Computed values

Cs5(N3)Cl4 [P4/mmm], window: 60 400 | r2SCAN+rVV10 | frequency of the most intense Raman mode in the 60–400 cm⁻¹ range 96 cm^-1 | scattering efficiency S of the strongest band at Raman shifts from 60 to 400 cm⁻¹ 310.2 10⁻⁹ per cm and steradian | total Raman efficiency S_tot in the 60–400 cm⁻¹ window without LO lines 316.6 10⁻⁹ per cm and steradian | integrated intensity of the strongest Raman peak between 60 and 400 cm⁻¹ relative to the whole spectrum 94 % | highest Γ-point phonon frequency without LO–TO splitting 2169 cm^-1